Compound	Symmetry	System	Theory	Remark	Result
tetragonal Li7VN4	P42/nmc, no. 137	-	r2SCAN	-	Fröhlich effective mass for holes 1.4 m_0; electron Fröhlich mass 2.0 m_0
tetragonal SrCuPS4	I-4, no. 82	-	r2SCAN+rVV10 and r2SCAN	signs depend on the cell's orientation	piezoelectric strain tensor component d14 -4.8 pC/N; piezoelectric strain tensor component d15 1.0 pC/N; piezoelectric strain tensor component d31 -20.7 pC/N; piezoelectric strain tensor component d36 -86.2 pC/N
hexagonal La3MgAlS7	P63, no. 173	-	r2SCAN	-	root mean square atomic displacement (La, ∥ c, 298 K) 0.101 Å; u_rms of La perpendicular to c at 298 K 0.088 Å; root mean square atomic displacement (Mg, ∥ c, 298 K) 0.090 Å; u_rms of Mg perpendicular to c at 298 K 0.095 Å; root mean square atomic displacement (Al, ∥ c, 298 K) 0.081 Å; u_rms of Al perpendicular to c at 298 K 0.095 Å
MgS	R3m	at 300 K	r2SCAN	-	κph 32 W/(m·K); isotopically pure κph 34 W/(m·K); polycrystalline lattice thermal conductivity (100 nm grain size) 17 W/(m·K); thermal diffusivity α (lattice only) 20 mm²/s; volumetric specific heat at constant volume 1.60 MJ/(m³ K); anharmonic linewidth/frequency (heat-capacity-weighted, %) 0.63
monoclinic UB2O6	C2/c, no. 15	hole carriers	HSE06+SOC	-	thermoelectric power at 300 K and a carrier density of 1e+18 cm⁻³ 687 uV/K; thermoelectric power at 300 K and a carrier density of 1e+19 cm⁻³ 489 uV/K; thermoelectric power at 300 K and a carrier density of 1e+20 cm⁻³ 294 uV/K; thermoelectric power at 300 K and a carrier density of 1e+21 cm⁻³ 120 uV/K
Cu2ZnSiSe3S	Cm	-	r2SCAN	signs depend on the cell's orientation	piezoelectric strain tensor component d31 -0.1 pC/N; piezoelectric strain tensor component d32 0.2 pC/N; piezoelectric strain tensor component d33 0.7 pC/N; piezoelectric strain tensor component d35 0.0 pC/N
trigonal Ba3MnNb2O9	P-3m1, no. 164	at a temperature of 600 K	r2SCAN+U	-	wavenumber below which vibrational modes carry 50% of the heat current 68 cm⁻¹; wavenumber below which vibrational modes carry 90% of the heat current 295 cm⁻¹
LaGaOSe2	Pca21	holes	r2SCAN+SOC	-	thermoelectric power at 300 K and a carrier density of 1e+18 cm⁻³ 438 uV/K; thermoelectric power at 300 K and a carrier density of 1e+19 cm⁻³ 247 uV/K; thermoelectric power at 300 K and a carrier density of 1e+20 cm⁻³ 99 uV/K; thermoelectric power at 300 K and a carrier density of 1e+21 cm⁻³ 46 uV/K